Computed values

crystal; symmetry; case; functional; remark; (+/0) defect level above the top of the valence band [eV]; (+/0) defect level below the bottom of the conduction band [eV]
wurtzite ZnO; P63mc; In on Zn's site next to interstitial H, net spin 1 μB at charge +1 and 0 μB at charge 0, in a metastable form at charge +1; DFT-HSE06; "one charge is never the lowest (negative U); the pair isn't bound at some charges"; 1.25; 1.29